Calculated properties

[r²SCAN0+SOC] Sr2TiO4 (space group Pbam), on the lattice of Sr2HfO4: calculated direct band gap = 5.206 eV
[HSE06 hybrid DFT] Ag1 Mg4 Zn1 (space group Cmmm): density of electronic states g(E) within roughly 0.4 eV on either side of the Fermi level = 0.289 states/eV per atom, maximum zone-centre vibrational frequency of the computational cell = 242.0 cm^-1
[PET-OMat-S (machine-learned potential)] MnCo2Al3 (space group P4/mmm): c44 = 136.9 GPa, ν (Hill average) = 0.262, polycrystalline P-wave velocity = 6.898 km/s, polycrystalline transverse sound velocity = 3.917 km/s, elastic-constant Debye temperature T_D = 565.3 K
[vdW-DF3-opt1] ramsdellite-type TiO2, under biaxial strain of +2.4% in the (100) plane: total energy per atom referenced to zero strain = 9.205 meV atom⁻¹, direction-averaged in-plane stress σ_ip (positive for tension) = 5.429 GPa
[RPA@r²SCAN] ordered Cd0.75Hg0.25O (space group Pm-3m): E_f = -1.00 eV atom⁻¹
[r²SCAN+D3(BJ)-ATM] ordered CdS0.5Se0.25Te0.25 (space group P-4m2): mean atomic volume = 28.2 Å³ per atom
[HSE06 hybrid DFT] Hf4ZrRh (space group P4/mmm): mean atomic volume = 20.9 Å³ per atom
[DFT (PBEsol)] Mg2 Rh1 (space group I4/mcm): c33 = 133.4 GPa, c44 = 32.17 GPa, direction-averaged Drude plasma frequency = 5.718 eV, ħω_p,ab = 6.169 eV, unscreened plasma frequency along c = 4.690 eV, ρ × λ (directional average) = 11.75 10⁻¹⁶ Ω m²
[r2SCAN meta-GGA] As1 N3 Nb2 Ta2 (space group Pmm2), under biaxial strain of -1.6% in the (001) plane: mean atomic volume = 12.1 Å³ per atom
[DFT (PBEsol)] ScGa2AlN4 (space group P2/m), on the lattice of ScIn2AlN4: calculated direct band gap = 1.001 eV
[GW (G₀W₀@PBEsol)] hcp Al (space group P6_3/mmc), ε_[0001] = +0.8%, uniaxial (remark: doubtful: the k-mesh, or the interpolation on it, may be too coarse): density of electronic states g(E) within roughly 0.2 eV on either side of the Fermi level = 0.414 states/eV per atom
[MACE-MPA-0 (machine-learned potential)] Ba1 Pd2 Sn2 (space group C2/m): K_0 = 51 GPa
[PET-OMat-S (machine-learned potential)] Al1 Zn3 (space group Imm2): E_f = 0.03 eV atom⁻¹
[DFT (PBEsol)] CsTlO2 (space group R-3m): E_f = -1.03 eV atom⁻¹
[r2SCAN meta-GGA] ordered Na2AuP0.5Sb0.5 (space group Amm2): crystal density = 5.621 g/cc, mean nearest-neighbour distance = 2.756 Å, unit cell dimension a = 5.780 Å, b-axis lattice constant = 8.977 Å, lattice parameter c = 7.271 Å, mean distance d_avg of the 4 nearest atoms from the Au site = 2.715 Å
[r²SCAN+D3(BJ)] Mg4SiGeO8 (space group F-43m): harmonic mean of the directional hole effective masses = 2.157 m0